Calculated properties

crystal	space group	case	method	remark	result
ZrO2 with the tetragonal P42/nmc structure	-	in-plane lattice fixed to the polar phase's (001) plane at +2% biaxial strain, most stable orientation of this phase	DFT-r2SCAN	the same calculation in r2SCAN+rVV10 missed its lab check; the tetragonal cell is distorted, and is tetragonal only on average	mean static k value at fixed strain 18.8; static κ normal to the film at fixed strain, in-plane fourfold axis 20.7; smallest eigenvalue of the static εr tensor at zero strain change 14.7; intermediate principal value of the clamped static dielectric tensor 20.4; largest principal static relative permittivity ε^S 21.4
zinc blende gallium arsenide	No. 216	P incorporated on the Ga sublattice, energetically preferred configuration in each charge state	DD-r2SCAN	the same atoms are lower as another defect	transition level ε(1+/0) measured from the VBM 0.92 eV; d(ET − EV)/dp, +1/0 level -20 meV/GPa; rate of change with pressure of EC − ET for the (+1/0) level 134 meV/GPa
monoclinic IGZO (InGaZnO4)	No. 10	Re incorporated on the Ga sublattice, no cation disorder, net spin moment per supercell 0 μB in charge state +4 and 1 μB in charge state +3	DFT-HSE06	-	transition level ε(4+/3+) measured from the VBM 0.55 eV; transition level ε(4+/3+) measured down from the CBM 2.46 eV
a-Al2O3 (7.2 OH/nm²)	-	bis(dimethylamino)dimethylsilane adsorbed, simulation cell cross-section 1.11 nm²	transition-state theory on r2SCAN+rVV10	not checked against measurements; one patch of a glass that a learned potential made; the slab has a lower form	Arrhenius activation energy for molecular desorption (250 °C) 1.26 eV; log10 of the frequency factor for molecular desorption in s⁻¹ at 250 °C 21.1; common logarithm of k_des in s⁻¹ for the molecularly adsorbed species leaving intact at 150 °C 6.0; common logarithm of k_des in s⁻¹ for the molecularly adsorbed species leaving intact at 250 °C 8.9; common logarithm of k_des in s⁻¹ for the molecularly adsorbed species leaving intact at 350 °C 10.8; common logarithm of k_des in s⁻¹ for the molecularly adsorbed species leaving intact at 450 °C 12.2
the asymmetric 41.0° grain boundary (1 -11 7)/(3 -3 1) (Σ57) in fcc Ir	-	-	DFT-PBEsol	not checked against measurements	GB energy 1.96 J m-2
amorphous In-Zn oxide (In:Zn = 1:1)	-	O atom (bonded to 2 In and 2 Zn; 3.28 Å from the defect) at an O vacancy holding one H (charge -1; as H on metal; the missing O was bonded to 1 In and 3 Zn; nearest metals Zn at 1.8 Å, Zn at 2.1 Å, In at 2.2 Å, Zn at 2.4 Å and Zn at 3.3 Å)	HSE06 on r2SCAN geometries	such values missed their lab check; a learned potential made the glass; it may ionize in a larger cell; metals trap two of the electrons, and in HSE06 such forms are almost never as stable as charge +1	¹⁷O quadrupolar coupling constant C_Q 1.59 MHz
the reaction COH* → OH* + C* on Mo/Si-terminated tetragonal MoSi2(110)	-	-	rev-vdW-DF2	not checked against measurements	reaction energy relative to isolated adsorbed species, without coadsorbate interactions -0.74 eV
gas-phase dissociative ionization e⁻ + InMePh → InMe⁺ + Ph + 2 e⁻	-	-	B2GP-PLYP-D3(BJ)//ωB97X-D3(BJ)	not checked against measurements	0 K thermochemical limit for the reaction 8.90 eV
thiophene adsorbed on bare RuO2(110)	-	coverage 0.85 per nm², intact	vdW-DF2	the same calculation in r2SCAN+rVV10 missed its lab check	adsorption energy, defined as E(adsorbate/surface) − E(surface) − E(free adsorbate) -1.14 eV
polar orthorhombic (Pca21) HfO2 with Gd on 3.12% of the cation sites and F on 1.56% of the anion sites	-	stress-free, one quasi-random Hf31GdO63F cell	r2SCAN+rVV10	not checked against measurements	bulk modulus (Voigt–Reuss–Hill average) 225 GPa; VRH shear modulus 118 GPa
polar o-Hf0.5Zr0.5O2 with 12.5% of the cations replaced by Ce	-	(111) film, -2% biaxial strain, one Hf14Zr14Ce4O64 SQS	r2SCAN+rVV10	-	ECN(O) 3.4; mean bond length at O sites 2.140 Å
shorted PbTiO3-based FeCAP (P4mm phase, (001) orientation) with Pd(001) electrodes	-	16 cation planes thick, ending in TiO2 below and PbO above, fcc Pd strained to fit the film, abrupt single-domain model	r2SCAN+rVV10	not checked against measurements; carriers spilled into the film in r2SCAN+rVV10, so barriers and fields reflect a pinned band edge, not the interface; such voltages were far off in lab checks, mostly with the wrong sign	top-minus-bottom electron barrier asymmetry at D = 0, expressed as a voltage 0.73 V
a-SiO2 with 4.1 Si-CH3 groups/nm²	-	etch step (*O)2Si(CH3)2 + HF(g) + H2O(g) → (*O)2SiF(CH3) + CH4(g) + H2O(g) (HF replacing CH3, with H2O as the proton's relay), at the silicon atom that originally has 1.64 and 1.65 Å Si-O bonds and 1.84 and 1.85 Å Si-C bonds, losing the 1.85 Å bond, 1.45 nm² per cell	HSE06-D3(BJ)//r2SCAN+rVV10 with a CCSD(T) cluster correction	not checked against measurements; one patch of a glass that a learned potential made; one site of one small amorphous model	total adsorption energy of the two co-adsorbed reactants (negative for exothermic adsorption) -0.86 eV
gas-phase dissociative electron attachment e⁻ + SbPhCl2 → SbPhCl + Cl⁻	-	-	PBE0-D3(BJ)//ωB97X-D3(BJ)	not checked against measurements	0 K thermochemical limit for the reaction -0.16 eV
polar orthorhombic HfO2 (space group 29) with cation-site Be at 6.25% and compensating O vacancies on 3.12% of the O sublattice	-	zero stress, single Hf30Be2O62 SQS, lowest-energy unconstrained switching path found, 32 f.u. reversed	HSE06 on r2SCAN+rVV10 geometries	not checked against measurements	ferroelectric switching energy barrier 40.7 meV per formula unit
L12 Pt3Ag	-	-	r2SCAN + Boltzmann transport	this method missed its lab check	carrier mean free path of the electrons at 295 K, as the ρλ product over the electron-phonon resistivity 7.67 nm; current-weighted mean electron scattering length λ_mfp at 295 K 10.6 nm